Computed values

Q: What does r2SCAN+rVV10 give for ZnB4Sb3 (space group P-1, no. 2)?
A: The calculated density is 5.48 g/cm³, the energy above the convex hull of competing phases is 47 meV per atom, the crystal binding energy relative to isolated atoms is 4.38 eV atom⁻¹ and the Fermi-level density of states is 0.09 per eV per atom.

Q: What does r2SCAN+rVV10 give for AgCuPtS2 (space group P-4m2, no. 115)?
A: The calculated density is 8.16 g/cm³, the energy above the convex hull of competing phases is 36 meV per atom, the crystal binding energy relative to isolated atoms is 4.20 eV atom⁻¹ and the Fermi-level density of states is 0.34 per eV per atom.

Q: What does DFT (r2SCAN) give for Y2MnNi2Si5 (space group Ibam)?
A: The calculated density is 5.42 g/cm³, the energy above the convex hull of competing phases is 27 meV per atom, the crystal binding energy relative to isolated atoms is 5.15 eV atom⁻¹ and the Fermi-level density of states is 0.33 per eV per atom.

Task: estimate the r2SCAN+U result for SrCoO2F (space group P21/m, no. 11).
Answer: calculated density 5.19 g/cm³ and energy above the convex hull of competing phases 35 meV per atom

Q: What does DFT (r2SCAN) give for MgGeO3 (space group P-1, no. 2) (spin polarisation off)?
A: The calculated density is 3.83 g/cm³ and the crystal binding energy relative to isolated atoms is 4.97 eV atom⁻¹.
Experiment gives MgGeO3 (ilmenite, R-3) a density of 4.97 g/cm³.

Task: estimate the DFT (r2SCAN) result for Cu2RuO4 (space group P-3m1, no. 164).
Answer: calculated density 6.65 g/cm³, energy above the convex hull of competing phases 243 meV per atom, crystal binding energy relative to isolated atoms 4.34 eV atom⁻¹ and Fermi-level density of states 0.54 per eV per atom

Q: What does r2SCAN+rVV10 give for Li2BeSiO4 (space group I-4)?
A: The calculated density is 2.74 g/cm³, the energy above the convex hull of competing phases is 18 meV per atom and the crystal binding energy relative to isolated atoms is 5.77 eV atom⁻¹.
Measurements on Li2BeSiO4 (liberite, Pc) find a density of 2.69 g/cm³ (from X-ray cell).

Task: estimate the DFT (r2SCAN) result for U2TiC2 (space group Cmcm, no. 63).
Answer: calculated density 13.33 g/cm³, energy above the convex hull of competing phases 119 meV per atom, crystal binding energy relative to isolated atoms 6.59 eV atom⁻¹ and Fermi-level density of states 0.85 per eV per atom

Task: estimate the r2SCAN+rVV10 result for Ni2MoS5 (space group P3m1, no. 156).
Answer: calculated density 4.74 g/cm³, energy above the convex hull of competing phases 59 meV per atom, crystal binding energy relative to isolated atoms 4.52 eV atom⁻¹ and Fermi-level density of states 0.24 per eV per atom

Q: What does r2SCAN+rVV10 give for RuIrTeO6 (space group P21, no. 4)?
A: The calculated density is 8.08 g/cm³, the energy above the convex hull of competing phases is 34 meV per atom, the crystal binding energy relative to isolated atoms is 4.85 eV atom⁻¹ and the Fermi-level density of states is 0.15 per eV per atom.

Task: estimate the DFT (r2SCAN) result for monoclinic Nb6C5 (spin polarisation off).
Answer: calculated density 7.63 g/cm³, crystal binding energy relative to isolated atoms 7.67 eV atom⁻¹ and Fermi-level density of states 0.359 per eV per atom

Task: estimate the DFT (r2SCAN) result for Sc2RhSb (space group Fm-3m, no. 225).
Answer: calculated density 6.70 g/cm³, energy above the convex hull of competing phases 327 meV per atom, crystal binding energy relative to isolated atoms 4.78 eV atom⁻¹ and Fermi-level density of states 0.65 per eV per atom